{"formula": "Sb_Si substitutional defect at the coincidence-site-lattice interface of Si-terminated CoSi2(111) and Ti(0001)", "case": "energetically most stable site, one solute per 0.86 nm², matched 7:12 in surface cells, 10.9° rotated, Ti at -2.2% and -2.2% strain", "xc": "r²SCAN", "remark": "an idealized interface, with no sites tried inside the Ti; the partner has distorted; the host has moments that may be an artifact; the interface was relaxed in a higher electronic state", "r_min(Sb–Co) measured from the solute [Å]": 2.46, "r_min(Sb–Ti) measured from the solute [Å]": 2.66, "r_min(Sb–Si) measured from the solute [Å]": 3.00, "Bader charge on the Sb solute atom [e]": -0.77, "Voronoi cell volume of the Sb solute [Å^3]": 15.6}